Computed values

Compound; Symmetry; Case; Method; Remark; Result
methyl-functionalized amorphous SiO₂ (model of SiOCH) with 2.8 Si-CH₃/nm² and 1.4 OH/nm²; -; "reaction O-H* + Ru(EtCp)2 → O-Ru(EtCp)* + EtCpH (Ru(EtCp)2 = bis(ethylcyclopentadienyl)ruthenium) at a full inhibitor layer of 1,3-dimethylimidazol-2-ylidene (bound by IMe + H* → C5H9N2*; 0.7 per nm²), simulation cell cross-section 1.45 nm²"; r2SCAN+rVV10; "one patch of a glass that a learned potential made; the slab may have a lower form"; "transition-state H–C distance (reacting atoms) 1.34 Å; transition-state Ru–O distance (reacting atoms) 2.21 Å; transition-state O–H distance (reacting atoms) 1.27 Å; rTS(Ru–C), shortest of 5 reacting contacts 2.17 Å; reacting ruthenium–carbon distance at the transition state, longest of 5 2.88 Å"
the gas-phase dissociative electron attachment e⁻ + AlF2(NH2) → AlF2⁻ + NH2; -; -; PBE0-D3(BJ)//ωB97X-D3(BJ); not checked against measurements; thermodynamic threshold energy at 0 K 2.51 eV
YAG (Al₅Y₃O₁₂); Ia3̄d; substitutional sodium on the yttrium site; r2SCAN; -; "no. of unpaired electrons for defect charge -1 1; no. of unpaired electrons for defect charge -2 0.0"
interstitial H in a stack of amorphous HfO₂ sandwiched between Ti₃AlC(001) electrodes; -; 0.9 Å from the terminating plane of the electrode at interface 1, density per area 7.2×10¹³ cm⁻²; r2SCAN; "one site in one model; not checked against measurements"; E^f at EF of the metal electrode, vs. H₂ molecules -0.38 eV
melt-quenched amorphous InGaZnO₄ (quench rate 3 K/ps); -; "O atom (neighbours Ga at 1.81 Å (which has 4 O), Ga at 1.84 Å (4 O), In at 2.21 Å (6 O); H at 2.24 Å; 2.24 Å from the defect) at an O vacancy holding two H (charge 0; as two H on metals; the missing O was bonded to 2 In and 1 Zn; nearest metals In at 2.0 Å, In at 2.1 Å, Zn at 2.2 Å, Ga at 2.9 Å and Zn at 3.3 Å)"; LAK ΔSCF on r2SCAN geometries; "not checked against measurements; a learned potential made the glass"; O 1s core-level binding energy shift relative to the O average in the defect-free film -0.07 eV
bixbyite In₂O₃; -; interstitial hydrogen atom complexed with substitutional aluminum on the indium site, most stable geometry for each charge state; r2SCAN; not checked against measurements; "relaxation volume of the defect with charge +1, electron chemical potential at the VBM -8.0 Å^3; relaxation volume ΔV_rel of the +1 charge state, Fermi energy at the conduction band edge -2.6 Å^3; min. slope of formation energy vs. (001) biaxial tensile strain across orientational variants of the defect, q = +1, EF = VBM 61 meV/%; biaxial strain coefficient of the defect formation energy ((001) plane, tensile positive), highest value over all orientations, charge state +1, Fermi energy at the valence-band edge 115 meV/%; dE_f/dε for uniaxial stress ∥ [110] (ε > 0 in tension, q = +1, EF = E_VBM, min. over orientations) 15 meV/%; strain coefficient of the formation energy (tension positive) for uniaxial loading along [110] with free lateral relaxation, most positive over orientations, charge +1, Fermi level at EV 50 meV/%"
monoclinic Ga₂O₃; -; vacancy on the oxygen sublattice, O site, CN = 3 (Ga), d_avg = 1.91 Å, M = 0 μB (q = +2), 1 μB (q = +1), metastable at q = +2; HSE06; "one charge is never the lowest (negative U); one vibration describes it poorly; from an extrapolated curve; such values missed their lab check"; Huang–Rhys factor in charge state +1, starting from the geometry of charge state +2 92
anatase TiO₂ with 1 Ti replaced by Sn in a supercell of 8 formula units; -; coherently strained (001) film, biaxial ε∥ = +2%, P4̄2m symmetry; LDA; not checked against measurements; "E(strained) − E(stress-free) 24.7 meV per formula unit; ½(σ11 + σ22) in the film plane (positive when tensile) 5.8 GPa"
the gas-phase dissociation CHClI → CClI + H; -; -; PBE0-D3(BJ)//ωB97X-D3(BJ); not checked against measurements; bond cleavage energy at 0 K 3.87 eV
Si; P6₃/mmc; Zr-on-Si substitutional defect at the (0001)-plane I3 (T2) SF, charge state 0, relative to its bulk site; HSE06 on r2SCAN geometries (VASP); not checked against measurements; "E_site at d = 1.2 Å from the fault center (hexagonal layer) 0.514 eV; site energy at 2.0 Å from the fault center (cubic stacking) -0.013 eV"
*SiClF → *SiCl + *F on Mo₃Si(110) (Si-terminated); -; -; optB88-vdW//rev-vdW-DF2; not checked against measurements; reaction energy for separately adsorbed reactants and products 0.17 eV
gas-phase protolysis Rh(acac)3 + CH3OH → Rh(CH3O)(acac)2 + Hacac; -; Hacac: acetylacetone (enol), acac: acetylacetonate; ωB97X-D3(BJ); -; "298 K reaction entropy at 1 bar 45.2 J/(mol K); ΔZPE_rxn -1.3 kJ mol⁻¹"
the gas-phase reaction CH3CH2OH + cyclo[OSiH2OSiH2OSiH2OSiH2] → CH3CH2OSiH2OSiH2OSiH2OSiH2OH; -; "second reactant: a molecular model of a siloxane ring of four Si; surface modeled: silica"; ωB97M-V//ωB97X-D3(BJ); not checked against measurements; ΔH‡ (298 K, singlet path, vs. separated reactants) 85.8 kJ mol⁻¹
amorphous ternary oxide containing indium and gallium in a mole ratio of 3 to 1; -; "In atom (neighbours O at 2.08, 2.09, 2.17, 2.17, 2.25 and 2.33 Å; nearest metal Ga at 3.38 Å; 4.96 Å from the defect) at an O vacancy (charge +1; the missing O was bonded to 2 In and 1 Ga; nearest metals Ga at 1.8 Å, In at 2.1 Å, In at 2.7 Å, In at 2.9 Å and In at 3.7 Å)"; r2SCAN; "not checked against measurements; a learned potential made the glass; this method's Ga and In couplings were 30 to 70% too small in two measured radicals; the isotropic part lacks core polarization; this form is never the stable one in HSE06"; "Fermi contact term for ¹¹⁵In 75.1 MHz; A_min(¹¹⁵In) (hyperfine principal value of smallest magnitude) 72.0 MHz; ¹¹⁵In HFCC (intermediate-magnitude principal component) 73.1 MHz; ¹¹⁵In hyperfine coupling tensor principal component (largest in magnitude) 80.1 MHz"
HfSiO4; I41/amd; N on O's site next to P on Si's site, charge -2, Cs symmetry, local vibrational mode: the 3rd highest of 3, in a phonon gap; HSE06 at r2SCAN's lattice; its lab check passed, but had no case like this; mode frequency (harmonic) 781 cm^-1
gaseous Zr(OMe)2⁻; -; anion of: dimethoxozirconium; ωB97M-V//ωB97X-D3(BJ); -; 2S+1 (ground state) 2
the gas-phase ligand exchange SiH2I2 + Al(CH3)3 → SiH2ICH3 + Al(CH3)2I; -; -; CCSD(T)//ωB97X-D3(BJ); not checked against measurements; ΔH_rxn at 298 K -91.9 kJ mol⁻¹
aqueous cleavage of the Si-O bond of Si(CH3)(OCH3)(CH2OC(O)(C(CH3)(=CH2)))-OCH3 by acid hydrolysis with H3O⁺; -; 3 extra explicit H2O, [etchant] = 1 M, associative pathway; PBE0-D3(BJ)/SMD//B3LYP-D4; "this method missed its lab check; the change with temperature is unreliable; probably too high, as the hydronium must stay beside the bond"; "log₁₀(k_TST/s⁻¹) per bond (80 °C, [etchant] = 1 M) 1.3; log₁₀(k_TST/s⁻¹) per bond (160 °C, [etchant] = 1 M) 1.4"
gas-phase protolysis WOCl4 + (CH3)3CNH2 → WO((CH3)3CNH)Cl3 + HCl; -; -; ωB97X-D3(BJ); -; "distance between the W and Cl atoms of the reacting bond in the first reactant 2.28 Å; W-Cl Mayer BO (reacting bond, reactant 1) 1.10; q(W) (Hirshfeld, reactant 1) 0.69 e; bond distance d(H–N) (reactant 2, reacting bond) 1.02 Å; Mayer bond order of the second reactant's reacting hydrogen–nitrogen bond 0.99"
zinc blende CdS; F4̄3m; interstitial titanium atom; HSE06; this charge state isn't settled; "distance between Ti and its nearest neighbor S in the +4 charge state 2.26 Å; distance between Ti and its nearest neighbor S in the +3 charge state 2.37 Å; distance between Ti and its nearest neighbor S in the +2 charge state 2.47 Å"
the gas-phase reaction Ru(chd)(CO)3 → Ru(CO)3 + chd; -; chd: 1,3-cyclohexadiene; a collision-limit estimate on ωB97M-V//PBE0-D3(BJ); not checked against measurements; "upper-bound log10 k(p→∞) at 200 °C, with k in s⁻¹ -9.1; upper-bound log10 k(p→∞) at 300 °C, with k in s⁻¹ -3.9; upper-bound log10 k(p→∞) at 400 °C, with k in s⁻¹ -0.2"
the gas-phase reaction V(OMe)4 + NH3 → V(NH2)(OMe)3 + MeOH; -; -; transition-state theory on ωB97M-V//PBE0-D3(BJ); "not checked against measurements; the barrier from the reactants' complex may be much higher"; "log10 of the effective first-order rate constant in s⁻¹ for 100 Pa of coreactant at 200 °C -4.2; log10 of the effective first-order rate constant in s⁻¹ for 100 Pa of coreactant at 300 °C -3.0; log10 of the effective first-order rate constant in s⁻¹ for 100 Pa of coreactant at 400 °C -2.1"
wurtzite AlN; -; interstitial hydrogen atom complexed with substitutional zirconium on the aluminum site, most stable geometry for each charge state; HSE06; not checked against measurements; "Fermi level above EV at which the stable charge state changes between 0 and -1, for a hydrostatic volume change of -1.5% 5.137 eV; Fermi level above EV at which the stable charge state changes between 0 and -1, for a hydrostatic volume change of +1.5% 5.064 eV; (0/-1) charge transition level above the VBM at -2% biaxial strain in the (001) plane 5.438 eV; (0/-1) charge transition level above the VBM at +2% biaxial strain in the (001) plane 4.762 eV; ε(0/-1) − E_VBM for the lowest-energy orientation under [100] uniaxial stress at -1% strain 5.180 eV; ε(0/-1) − E_VBM for the lowest-energy orientation under [100] uniaxial stress at +1% strain 5.042 eV"
pseudomorphic rhodium on hafnium (0001); -; 3 monolayers; r2SCAN+rVV10; the slab's magnetism may be an artefact; "work function 4.50 eV; closest film–substrate contact to Hf, first film layer 2.61 Å; surface-layer spin moment per atom, magnitude, from Hirshfeld analysis 1.46 μB; top-layer εd relative to EF -1.61 eV"